{"formula": "monoclinic Pd3 Se4", "sg": "C2/m", "xc": "r2SCAN", "lattice constant a [Å]": 12.86, "lattice constant b [Å]": 3.834, "lattice constant c [Å]": 6.393, "density [g/cm³]": 7.642, "mean distance to the nearest neighbour [Å]": 2.547, "β of the conventional cell [°]": 118.9}
{"formula": "hexagonal Ge3 Nb2 Zr3", "sg": "P63/mcm", "case": "In substitutional on Ge, 1 of 12 replaced", "xc": "r2SCAN", "lattice constant a [Å]": 7.970, "lattice constant c [Å]": 5.461, "mean distance from the doped site to its 11 nearest neighbours [Å]": 2.947, "change in volume per atom [%]": 1.223}
{"formula": "rhombohedral Bi2 Hf1 O6 Sr1", "sg": "R3", "case": "Pb substitutional on Bi (site 2 of 2), 1 of 6 replaced", "xc": "HSE06", "lattice constant a [Å]": 5.950, "lattice constant c [Å]": 15.46, "mean distance from the doped site to its 6 nearest neighbours [Å]": 2.577, "change in volume per atom [%]": -0.312}
{"formula": "MnFe9CoPt", "sg": "P4mm", "case": "Cu substituting for Fe (site 2 of 6), 1 in 18", "xc": "r2SCAN", "lattice constant a [Å]": 4.087, "lattice constant c [Å]": 8.815, "mean distance from the doped site to its 8 nearest neighbours [Å]": 2.479, "change in volume per atom [%]": 0.271}
{"formula": "tetragonal Au1 Ga6 Y1", "sg": "P4/mmm", "case": "Pd substitutional on Au, 1 of 4 replaced", "xc": "r2SCAN", "lattice constant a [Å]": 4.430, "lattice constant c [Å]": 7.709, "mean distance from the doped site to its 8 nearest neighbours [Å]": 2.555, "change in volume per atom [%]": -1.016}
{"formula": "orthorhombic Ge4 La2 Ni3 Rh1", "sg": "C222", "case": "Al substitutional on Ge (site 1 of 3), 1 of 12 replaced", "xc": "r2SCAN", "lattice constant a [Å]": 5.887, "lattice constant b [Å]": 5.932, "lattice constant c [Å]": 9.966, "mean distance from the doped site to its 4 nearest neighbours [Å]": 2.451, "change in volume per atom [%]": -0.002}
{"formula": "Co2AlSi2", "sg": "P-3m1", "case": "Zr substituting for Al, 1 in 9", "xc": "r2SCAN", "lattice constant a [Å]": 3.926, "lattice constant c [Å]": 4.594, "mean distance from the doped site to its 6 nearest neighbours [Å]": 2.449, "change in volume per atom [%]": 1.899}
{"formula": "tetragonal Ga5 Sn1 Ti4", "sg": "P4/m", "case": "Hg substitutional on Ga (next to 5 Ga, 1 Sn and 6 Ti), 1 of 15 replaced", "xc": "r2SCAN", "lattice constant a [Å]": 6.378, "lattice constant c [Å]": 4.037, "mean distance from the doped site to its 12 nearest neighbours [Å]": 2.890, "change in volume per atom [%]": 1.254}